Simulation summary

1. decomposition of adsorbed CCHC to adsorbed CHC and adsorbed atomic carbon on the Ru(0001) surface: r2SCAN+rVV10//rev-vdW-DF2 (remark: the same calculation in rev-vdW-DF2 missed its lab check) forward activation barrier from the adsorbed reactant 0.86 eV
2. aqueous cleavage of the Ti-N bond of Ti(OOH)(OH)2-NHTi(OH)3 (a cluster model of titanium nitride in peroxide) by HF, 3 extra explicit H2O, [etchant] = 1 M, incoming ligand coordinates to the metal first: ωB97M-V/C-PCM//B3LYP-D4 (remark: this method missed its lab check; the change with temperature is unreliable; the metal has fewer neighbors than in many solids, so may react far more easily than its film; the metal may hold too few waters; ωB97M-V's barriers on metals are below measured ones; forms with a further bridge, which can be much lower, were left out) log10(k_Eyring/s⁻¹) per bond at 80 °C with 1 mol/L etchant 7.5
3. polar orthorhombic (Pca21) ZrO2 with Ti on 12.5% of the cation sites, stress-free, one quasi-random Zr28Ti4O64 cell: LDA (remark: not checked against measurements) a lattice parameter 5.186 Å, cell parameter b 4.971 Å, c-axis lattice constant 4.999 Å
4. Co(CO)3* dissociation into Co(CO)2* and CO* on the Co/Si-terminated CoSi2(110) surface: optB88-vdW//rev-vdW-DF2 (remark: this method puts whole depositions too far uphill) reaction energy for separately adsorbed reactants and products -0.36 eV
5. Hf0.5Zr0.5O2 (Pca2₁), (001) film, -3% biaxial strain, Hf16Zr16O64 SQS cell, homogeneous polarization switching via Pbcm with O crossing the cation planes: HSE06 on r2SCAN+rVV10 geometries (remark: not checked against measurements) barrier height for polarization switching 130.0 meV per formula unit
6. amorphous In-Ga-Zn oxide (In:Ga:Zn = 2:3:1), In atom (bonded to 5 O; to 6 O without the defect; 2.18 Å from the defect) at an O vacancy (charge +2; the missing O was bonded to 1 In and 2 Ga; nearest metals In at 2.2 Å, Ga at 2.2 Å, Ga at 2.3 Å, In at 3.4 Å and Zn at 3.4 Å): r2SCAN (remark: such values missed their lab check, which had only other elements; a learned potential made the glass) QCC C_Q for In-115 -188 MHz, ηQ 0.66
7. diamond cubic silicon, substitutional antimony atom complexed with nitrogen in an interstitial position, charge +2, Cs symmetry, local vibrational mode: the 2nd highest of 2: r2SCAN harmonic ¹⁴N → ¹⁵N isotope shift for the defect N atom -21.9 cm⁻¹
8. gas-phase reaction CH3CH2OH + SiH(NH2)3 → H2 + Si(NH2)3(OCH2CH3), second reactant: a molecular model of a hydride on nitride; surface modeled: silicon nitride: ωB97M-V//ωB97X-D3(BJ) (remark: not checked against measurements) ΔH‡(298 K) relative to separated reactants on the singlet surface 99.2 kJ mol⁻¹
9. lanthanum-doped wurtzite AlN (16.7% of cation sites) with dopants only in alternate basal planes, no applied stress, Al40La8N48 supercell, polarization reversed uniformly by way of the layered hexagonal phase: r2SCAN+rVV10 average anion displacement during polarization switching, measured against the cations 1.249 Å, effective anion charge averaged over the switching path -2.91 e
10. gaseous TaF5(CO)⁺, doublet, rearranged, cation of: carbonylpentafluorotantalum: ωB97X-D3(BJ) d_min(Ta–F) 1.819 Å, R_Ta–C 3.285 Å
11. transition state of the gas-phase reaction Ru(cyclo[CHCHCHCHN])(EtCp) + SiH(NH2)3 → RuH(EtCp) + Si(NH2)3(cyclo[NCHCHCHCH]), singlet path; second reactant: a molecular model of a hydride on nitride; surface modeled: silicon nitride: ωB97X-D3(BJ) (remark: another of the model's groups binds in the highest saddle, which may lie too low) imaginary-mode wavenumber (magnitude) 79 cm⁻¹, r_Ru–N (extra reactant–reactant bond) 2.19 Å, MBO(Ru–N) for the additional bond between reactants 1 and 2 0.39, r_Ru–Si (extra reactant–reactant bond) 2.48 Å, MBO(Ru–Si) for the additional bond between reactants 1 and 2 0.33, total Hirshfeld charge of the reactant 1 fragment -0.04 e
12. corundum (alumina), copper in an interstitial position, charge state +1: r2SCAN (remark: rough, as an atom is too loosely held to be harmonic) radial force constant kr between Cu and each of its 6 nearest O neighbours 4.8 eV/Å², radial force constant kr between Cu and each of its 2 nearest Al neighbours 8.9 eV/Å²